Computed values

Li2TaNbO6 (C2) / LAK (remark: doubtful: it includes the strain energy of another functional's geometry) / formation energy: -2.90 eV/atom
Al4GeSiS10 (Pmn21) / DFT-PBE / formation energy: -0.73 eV/atom
In3Al2NSb4 (R3m) / DFT-PBE / formation energy: 0.14 eV/atom
AlBSb2 (C2/m) / DFT-r2SCAN (remark: doubtful: it includes the strain energy of another functional's geometry) / formation energy: 0.19 eV/atom
SrPbNb2O6 (P4/mmm) / SevenNet-l3i5 (machine-learned potential) / formation energy: -2.35 eV/atom
MgZnO2 (Pmc21) / DFT-PBEsol (remark: doubtful: it includes the strain energy of another functional's geometry) / formation energy: -2.11 eV/atom
SrPbTi2O6 (Amm2) / revPBE / formation energy: -2.69 eV/atom
Nb4C3Si (P63/mmc) / revPBE (remark: doubtful: it includes the strain energy of another functional's geometry) / formation energy: -0.60 eV/atom
Ba2ZrHfO6 (P4/mmm), started as P4mm / vdW-DF-cx (remark: doubtful: it includes the strain energy of another functional's geometry) / formation energy: -3.73 eV/atom
potassium hexabromoselenate(IV) (K2SeBr6) (Fm-3m) / PET-OMAD-S (machine-learned potential) / formation energy: -1.04 eV/atom
Hf4AuAgAl6 (C2/m) / MACE-MPA-0 (machine-learned potential) / formation energy: -0.45 eV/atom
TaWN2 (P-6m2) / DFT-PBEsol / formation energy: -0.81 eV/atom